Computed values

compound & symmetry & functional & volume [Å3/atom] \\
\hline
orthorhombic RuIrO$_4$ (ruthenium iridium oxide) & Cmmm & HSE12s & 10 \\
tetragonal NaMgAsO$_4$ & I$\bar{4}$ & DFT (r2SCAN) & 15 \\
orthorhombic Al$_2$BiSbO$_8$ & Immm & MACE-MPA-0 (machine-learned potential) & 11 \\
rhombohedral K$_4$ZnSb$_2$ (potassium zinc antimonide) & R$\bar{3}$m & r²SCAN+SOC & 43 \\